First-principles data

| Formula | Symmetry | Case | Functional | Remark | Result |
|---|---|---|---|---|---|
| ZrV2N | P4/nmm | - | LDA | doubtful: it includes the strain energy of another functional's geometry | formation energy -1.07 eV/atom |
| KNa₂AsO₄ | No. 121 | - | PBEsol | - | formation energy -1.77 eV/atom |
| Y2CuO4 | I4/mmm | on the lattice of Ce2CuO4 | PBEsol+SOC | - | density of states within about 0.2 eV of the Fermi level 0.106 states/eV per atom |
| alpha-Mg₂C₃ | - | - | DD-PBE0 | - | calculated band gap 2.73 eV |